Calculated properties

Within transition-state theory on HSE06-D3(BJ)//r2SCAN+rVV10, the reaction [C4H9S]* + ZrCl4 → Cl* + [C4H9S]ZrCl3 at a full inhibitor layer of butanethiol (bound by BuSH + OH* → C4H9S* + H2O; 3.3 per nm²), less one molecule per cell, on amorphous HfO2 with 6.7 OH/nm² (supercell area 1.19 nm², p_gas = 10 Pa) (remark: not checked against measurements; from a constrained structure, not a true saddle; one patch of a glass that a learned potential made; with estimated vibrations) is found to have a decadic logarithm of the rate coefficient in s⁻¹ for reaction out of the adsorbed state at 250 °C of 7.5.
Within transition-state theory on r2SCAN+rVV10, the reaction HfCl4 → HfCl3* + Cl* at a full inhibitor layer of CF3C2H4SH (bound by CF3C2H4SH → C3H4SF3* + ½ H2; 5.7 per nm²), less one molecule per cell, on clean Ru(0001) surface (supercell area 1.57 nm², p_gas = 10 Pa) (remark: not checked against measurements; from a constrained structure, not a true saddle; the inhibitors move aside, over an unknown barrier; the reference layer relaxed to a lower form; the top may be a constrained point on the way into the layer; with estimated vibrations) is found to have a lg(A/s⁻¹) for the forward reaction of the adsorbed reactant, T = 250 °C of 12.4 and a decadic logarithm of the rate coefficient in s⁻¹ for reaction out of the adsorbed state at 250 °C of 4.5.
A full inhibitor layer of phenylphosphonic acid (bound by PhPO3H2 → PC6H6O3* + ½ H2) on bare (100) face of TiN (1.78 nm² supercell, coverage of 4.5 molecules/nm²) was studied in RPBE//r2SCAN+rVV10 (remark: r2SCAN+rVV10 missed its lab check on layers' densities and losses; its electronic state is in doubt), where its average energy change of the reaction per molecule equals -1.03 eV.
The reaction Ru(EtCp)(NC4H4) → C11H12NRu* + H* (by C-H scission; Ru(EtCp)(NC4H4) = (ethylcyclopentadienyl)(pyrrolyl)ruthenium) on clean Pt(111) surface (supercell area 1.07 nm², p_gas = 10 Pa) was studied in transition-state theory on r2SCAN+rVV10 (remark: this method missed its lab check on sticking probabilities; a lower, reacted state exists; its electronic state is in doubt), where its log10(k_−1/s⁻¹) for the reverse step at 250 °C equals 5.6 and its decadic logarithm of the reaction probability per incident molecule at 250 °C equals 0.0.
The reaction Mo(CO)3(cht·H)* + H2 → MoH(CO)3* + cht·H2 on methylated amorphous SiO2 (a model of SiOCH), with 2.8 Si-CH3 and 1.4 OH per nm², carrying the product of O-H* + Mo(cht)(CO)3 → O-Mo(CO)3(cht·H)* (1.45 nm² periodic slab model) was studied in ωB97M-V//r2SCAN+rVV10 (remark: not checked against measurements; one patch of a glass that a learned potential made; the precursor's own reaction is doubtful; the slab may have a lower form), where its reaction energy from the separated reactants to the adsorbed products equals -0.05 eV, its reaction energy from the separated reactants to the separated products equals 0.93 eV, its overall energy change from isolated reactants to isolated products (with annealing of the surface) equals 0.71 eV and its by-product desorption energy equals 0.98 eV.
Within transition-state theory on rev-vdW-DF2//r2SCAN+rVV10, (cyclopentadienyl)tris(dimethylamido)zirconium adsorbed on a full inhibitor layer of (dimethylamino)trimethylsilane (bound by SiMe3(NMe2) → SiC5H14N* + ½ H2; 2.0 per nm²), less one molecule per cell, on clean W(110) surface (1.48 nm² periodic slab model) (remark: not checked against measurements; with estimated vibrations) is found to have an Arrhenius Ea for molecular desorption at 250 °C of 1.86 eV, a log10 of the molecular desorption rate constant in s⁻¹ at 150 °C of 1.9, a log10 of the molecular desorption rate constant in s⁻¹ at 250 °C of 6.2 and a log10 of the molecular desorption rate constant in s⁻¹ at 350 °C of 9.1.
Within transition-state theory on rev-vdW-DF2//r2SCAN+rVV10, the reaction Ru(tmm)(CO)3 → C7H5O3Ru* + H* (by C-H scission; Ru(tmm)(CO)3 = tricarbonyl(trimethylenemethane)ruthenium) on clean Cu(100) surface (supercell area 1.01 nm², p_gas = 10 Pa) (remark: this method missed its lab check on sticking probabilities) is found to have a log10(k_−1/s⁻¹) for the reverse step at 250 °C of 8.2 and a decadic logarithm of the reaction probability per incident molecule at 250 °C of -6.5.
Within transition-state theory on r2SCAN+rVV10, the reaction N-H* + HfCl4 → N-HfCl3* + HCl at a full inhibitor layer of pinacolborane (bound by HBpin + H* → BC6H12O2* + H2; 1.7 per nm²), less one molecule per cell, on a-Si3N4 with an areal density of 4.3 per nm² for NH2 and 4.3 per nm² for NH (supercell area 1.16 nm², p_gas = 10 Pa) (remark: not checked against measurements; its edge-sharing tetrahedra may be unusually reactive; one patch of a glass that a learned potential made; the slab has a lower form; with estimated vibrations) is found to have a kB T² d ln k/dT for the reaction from the adsorbed state at 250 °C of 0.82 eV, a lg(A/s⁻¹) for the forward reaction of the adsorbed reactant, T = 250 °C of 13.1, a decadic logarithm of the rate coefficient in s⁻¹ for reaction out of the adsorbed state at 250 °C of 5.2, a log10(k_−1/s⁻¹) for the reverse step at 250 °C of 11.1, an Arrhenius activation energy of the gaseous product's desorption step, 250 °C of 0.52 eV and a log10(ν_des / s⁻¹) of the gaseous product at 250 °C of 15.8.
The reaction SnCl4 → SnCl3* + Cl* (opening one of the surface's Si-Si bonds) on 2×1-reconstructed Si(100) with both atoms of each dimer terminated by one Cl apiece (supercell area 1.18 nm², p_gas = 10 Pa) was studied in transition-state theory on r2SCAN+rVV10 (remark: this method missed its lab check on sticking probabilities; an approximate top, which may be no true saddle; its electronic state is in doubt; with estimated vibrations), where its kB T² d ln k/dT for the reaction from the adsorbed state at 250 °C equals 2.03 eV, its decadic logarithm of the rate coefficient in s⁻¹ for reaction out of the adsorbed state at 250 °C equals -6.8, its log10(k_−1/s⁻¹) for the reverse step at 250 °C equals 8.1 and its lg(rf / s⁻¹) per site, reverse reaction excluded, T = 250 °C equals -16.6.
Within r2SCAN+rVV10, the reaction MoOCl4 → MoOCl3* + Cl* (opening one of the surface's Si-Ge bonds) on H-terminated Si0.5Ge0.5(100)-(2×1) (one H per dimer atom) (1.22 nm² periodic slab model) (remark: this method missed its lab check on barriers; a lower path may exist; a spin crossing wasn't calculated; a structure isn't fully relaxed; its electronic state is in doubt; one random arrangement of the alloy; other bonds change too) is found to have a saddle-point energy relative to the isolated reactants of 0.00 eV.
Within transition-state theory on r2SCAN+rVV10, the reaction C6H9* + H2 → hexyne + H* at a full inhibitor layer of 3-hexyne (bound by hexyne → C6H9* + ½ H2; 3.4 per nm²) on clean Co(0001) surface (supercell area 1.47 nm², p_gas = 10 Pa) (remark: this method missed its lab check on layers' densities and losses) is found to have an Arrhenius activation energy of the gaseous product's desorption step, 250 °C of 1.81 eV, a log10(ν_des / s⁻¹) of the gaseous product at 250 °C of 20.2 and a common logarithm of k_des in s⁻¹ for the volatile product at 250 °C of 2.7.